Simulation summary

With optB88-vdW, we obtain for lead magnesium sulfide (Pb3MgS4) (P4/mmm) a mean electron mass of 0.16 electron masses. Calculations on Hg3PbSSe3 (P3m1) with r2SCAN yield a mean electron mass of 0.08 electron masses. With OFR2, we obtain for Br2Cl4K2Te (I4/mmm) a mean electron mass of 0.47 electron masses. With HLE17, we obtain for GeI4Na2 (I4/mmm) a mean electron mass of 0.18 electron masses. With r2SCAN+D3(BJ), we obtain for C7H7FO4 (P-1) (remark: doubtful) a mean electron mass of 4.13 electron masses. With HSE06, we obtain for CN (Pnnm) (pressurized to 16 GPa) (remark: doubtful: the k-points may have missed a band edge, or a crossing of bands) a mean electron mass of 1.03 electron masses. Calculations on LuN4O2ScTa2 (Fmm2) with mBEEF (remark: doubtful) yield a mean electron mass of 0.60 electron masses. Calculations on C26H16O2 (P21/c) (pressurized to 1.5 GPa) with rVV10 yield a mean electron mass of 1.19 electron masses. Calculations on CH2ClI (Pna21) (+0.5% equibiaxial strain in (001)) with HSE06+D3(BJ) yield a mean electron mass of 1.31 electron masses. With r2SCAN+rVV10, we obtain for bismuth thallium iron oxide (BiTl2FeO6) (R3) (remark: not the ground state; doubtful) a mean electron mass of 1.16 electron masses. Calculations on MgSTe4Zn4 (I-4m2) with PBEsol yield a mean electron mass of 0.12 electron masses. With HISS+SOC, we obtain for C4H4N6Te5 (P21/c) a mean electron mass of 2.99 electron masses.